Crystal & Symmetry & Theory & G-modulus [GPa] & Young modulus [GPa] \\
\hline
tetragonal Ru2Zr8N5 & P4/mmm, tetragonal & r2SCAN meta-GGA & 116 & 296 \\
triclinic Y5Dy11O24 & P1, triclinic & r2SCAN meta-GGA & 67 & 176 \\
NaTbS2 & Fd-3m & r2SCAN meta-GGA & 35 & 86 \\
MgIrO4 & P21/c & r2SCAN meta-GGA & 79 & 204 \\
ZrPtAu & P-4m2 & r2SCAN meta-GGA & 68 & 182 \\
tetragonal NbScSi2O8 & I-4m2, tetragonal & r2SCAN meta-GGA & 112 & 288 \\
tetragonal Al2Ga2MnRe3Si4 & P4mm, tetragonal & r2SCAN meta-GGA & 163 & 389 \\
monoclinic Sc3YO6 & P2_1/m, monoclinic & r2SCAN meta-GGA & 91 & 235 \\
MgZr2N3 & Immm & r2SCAN meta-GGA & 162 & 392 \\
LiTiSi & P63/mmc & r2SCAN meta-GGA & 36 & 96 \\
rhombohedral Pt5Te6 & R-3m, rhombohedral & r2SCAN+D4 & 31 & 79 \\
ScTiC & R-3m & r2SCAN meta-GGA & 71 & 175 \\